Computed values

When a Coᵢ center in monoclinic hafnium dioxide (net spin moment: 1 μB for charge +2, 2 μB for charge +1) is calculated with DD-r2SCAN (remark: a lower electronic state was found; such values missed their lab check), the vertical emission energy if radiative (electron capture at charge +2) is 1.78 eV and the vertical photoionization energy (electron release from charge +1) is 4.44 eV.